DFT results

Ba<sub>2</sub>Y<sub>2</sub>O<sub>5</sub> (space group #12), Mn-on-Y substitution; r2SCAN, against HSE06's band edges; defect's donor level, below the conduction-band bottom 2.60 eV; defect's acceptor level, above the valence-band top 2.47 eV; defect's deepest level, from the nearer band edge 1.88 eV
Mn<sub>4</sub>Co<sub>11</sub>Ge<sub>5</sub> (space group #166); r²SCAN; largest atomic moment 3.29 μB; magnetisation 1.31 T; size of the spin polarisation at Fermi level 26 %; lead of parallel spins over the best other order 27 meV per magnetic atom
Zr<sub>3</sub>O (space group #155); r²SCAN; surface energy of the lowest termination of the easiest face 1.72 J/m²; work function of the lowest termination of the easiest face 3.79 eV
Rb<sub>2</sub>TeCl<sub>4</sub> (space group #123); r2SCAN+rVV10; volume 33.6 Å³/atom
ZrSe<sub>5</sub> (space group #63), (010) surface; rev-vdW-DF2; ionization energy 5.38 eV
CdZn<sub>2</sub>Te<sub>2</sub>S (space group #36); r2SCAN+rVV10; hole mass in the heaviest direction 1.51 mₑ; holes' distance to the next band at their edge 0.05 eV; holes' least distance to the next band, among the states near their edge 0.02 eV; distance from the holes' edge to the other spin's 0.00 eV
ZnNiSi<sub>2</sub>O<sub>6</sub> (space group #15), (010) surface; r²SCAN; ionization energy 6.46 eV
γ-B, substitutional Ni; r2SCAN, against HSE06's band edges; defect's donor level, below the conduction-band bottom 1.04 eV; defect's deepest level, from the nearer band edge 1.04 eV
Hf4GaAlC2 (space group P-6m2); GGA-PBEsol; calculated band gap 0.00 eV
Mn2Pt5Ge (space group Pbam); r²SCAN; density 16.07 g/cm³; energy above competing phases -4 meV/atom; cohesive energy 5.42 eV/atom; states at Fermi level 0.15 per eV per atom
ZrFe<sub>3</sub>Si<sub>2</sub> (space group #12); r²SCAN; net moment 0.00 μB/atom
Pb<sub>7</sub>CrSn<sub>8</sub>Te<sub>16</sub> (space group #1); HSEsol; energy of formation -0.34 eV/atom
W<sub>2</sub>AlB<sub>2</sub> (space group #127); r²SCAN; bulk modulus 304 GPa
CaPd<sub>2</sub>Cu<sub>3</sub> (space group #191); r²SCAN; shear modulus 50 GPa; Young's modulus 131 GPa
InSn<sub>6</sub>Te<sub>8</sub> (space group #148), (0001) surface; RPBE; adsorption energy of H by RPBE -0.01 eV; adsorption energy of OH by RPBE 0.18 eV; adsorption energy of H less that of OH by RPBE -0.19 eV
MgHg2Te3 (space group Cc), (33-1) surface; r²SCAN; surface energy 0.22 J/m2
LaTaN<sub>3</sub> (space group #14), (012) surface; r²SCAN; surface energy 1.30 J/m2
LuNiP (space group P63/mmc); r²SCAN; volume 15.9 Å³/atom
Ba<sub>4</sub>H<sub>6</sub>O (space group #186); HSE; calculated band gap 3.83 eV
TiAg<sub>20</sub>Au<sub>15</sub> (space group #25); GGA-PBEsol; bulk modulus 142 GPa
Y2PdGe (space group P21/m); r2SCAN+rVV10; net moment 0.00 μB/atom
CaRhTeO<sub>6</sub> (space group #149); r2SCAN+rVV10; shear modulus 57 GPa; Young's modulus 146 GPa
CsNdTe<sub>2</sub> (space group #166); r2SCAN+rVV10; bulk modulus 29 GPa
Sr<sub>2</sub>PdAl<sub>2</sub> (space group #71), (110) surface; r²SCAN; surface energy 0.65 J/m2
CoAsS (space group #31); r2SCAN+rVV10; density 6.31 g/cm³; energy above competing phases -80 meV/atom; cohesive energy 4.23 eV/atom; vs experiment: CoAsS (cobaltite, Pca21): density 6.2 g/cm³
K<sub>4</sub>BaNb<sub>5</sub>O<sub>15</sub> (space group #123); r²SCAN; volume 13.0 Å³/atom
Lu2Sn2O7 (space group Fd-3m); HSE; calculated band gap 4.45 eV
AcH<sub>3</sub> (space group #225), atoms: as cut, against: InP; G0W0@r2SCAN; calculated band gap by G0W0 1.82 eV
SrNi<sub>2</sub>Sb<sub>2</sub> (space group #139); HSE06 with spin-orbit coupling; calculated band gap 0.00 eV
ScW<sub>15</sub>Rh<sub>48</sub> (space group #42); r²SCAN; shear modulus 148 GPa; Young's modulus 381 GPa
Na<sub>2</sub>ReO<sub>3</sub> (space group #193); r²SCAN; volume 13.5 Å³/atom
Ti<sub>3</sub>MoRh (space group #63); r²SCAN; bulk modulus 140 GPa